DFT results

Q: What does r2SCAN meta-GGA give for Si replacing O in bixbyite scandium(III) oxide?
A: The distance from the Si atom to its nearest neighbour, O (charge 0) is 1.78 Å, the displacement of the Si atom from the lattice site (charge 0) is 1.15 Å, the distance from the Si atom to its nearest neighbour, O (charge -1) is 1.87 Å, the displacement of the Si atom from the lattice site (charge -1) is 1.07 Å, the distance from the Si atom to its nearest neighbour, Sc (charge -2) is 2.35 Å and the displacement of the Si atom from the lattice site (charge -2) is 0.76 Å.